Crystal & System & Theory & Remark & log10(net TOF / s⁻¹) at 250 °C, without competing reactions & log10(net TOF / s⁻¹) at 400 °C, without competing reactions & log10(net TOF / s⁻¹) at 550 °C, without competing reactions \\
\hline
amorphous SiO$_{2}$ surface with an OH density of 4.1 nm⁻² & reaction O-H* + MoO2Cl2 → O-MoO2Cl* + HCl at a full inhibitor layer of bis(dimethylamino)dimethylsilane (bound by SiMe2(NMe2)2 + H* → SiC4H12N* + C2H7N; 2.1 per nm²), 1.45 nm² periodic slab, gas held at 10 Pa & transition-state theory on r²SCAN+rVV10 & not checked against measurements; one patch of a glass that a learned potential made; the slab has a lower form; with estimated vibrations & 0.0 & -0.1 & -0.2 \\